Simulation summary

Compound & Space group & Case & Method & Remark & Activation energy for migration in the (010) plane neglecting zero-point energy [eV] & Zero-point-corrected activation energy for migration in the (010) plane [eV] \\
\hline
TiSi$_2$ & #63 & H diffusing interstitially & DFT-r2SCAN & not checked against measurements & 0.30 & 0.25 \\